Within DFT (r2SCAN), a palladium-on-aluminum substitution in delafossite CuAlO2 in No. 166 (1 of 13 replaced) is found to have a substitutional energy of 7.87 eV.
Within DFT-PBEsol, a scandium-on-titanium substitution (site 1 of 2) in NbTi2Si3C6 in No. 156 (1 of 6 replaced) is found to have a substitutional energy of 0.41 eV.
A hafnium-on-titanium substitution in TiRhAs (titanium rhodium arsenide) in No. 62 (1 of 8 replaced) was studied in DFT-PBEsol, where its substitutional energy equals -0.20 eV.
Within DFT (r2SCAN), a scandium-on-hafnium substitution (site 2 of 3) in Hf3TaAl2C2 (hafnium tantalum aluminum carbide) in No. 156 (1 of 12 replaced) is found to have a substitutional energy of 0.48 eV.
Within DFT-PBEsol, substitutional tin in Rh in No. 225 (1 of 27 replaced) is found to have a substitutional energy of -0.59 eV.
Within N12, a boron-on-carbon substitution (site 4 of 5) in Ti3VWC5 (titanium vanadium tungsten carbide) in No. 160 (1 of 20 replaced) (remark: doubtful: it includes the strain energy of another functional's geometry) is found to have a substitutional energy of -0.65 eV.
Within DFT (r2SCAN), a nickel-on-palladium substitution in PdCu7 intermetallic in No. 225 (1 of 4 replaced) is found to have a substitutional energy of 0.40 eV.
Within hybrid DFT (HSE06), P substituting for Bi in Sr2Ca2SbBiO in I4mm (1 in 5) is found to have a substitutional energy of -0.23 eV.